DFT results

* C4H2N4S4 [C2/c, #15], P = 1.5 GPa: r2SCAN+D3(BJ)-ATM (remark: doubtful) hole mass (harmonic mean over directions) 2.712 m_e
* SrCuSeF [P4/nmm], -0.75% biaxial strain in the (001) plane: r²SCAN (remark: doubtful) hole mass (harmonic mean over directions) 0.761 m_e
* C2H18ZnN2O12S2 [P-1, #2], P = 1 GPa: LDA hole mass (harmonic mean over directions) 4.563 m_e
* Pb2Mg6Se7S [Cm, #8]: MS0 hole mass (harmonic mean over directions) 0.499 m_e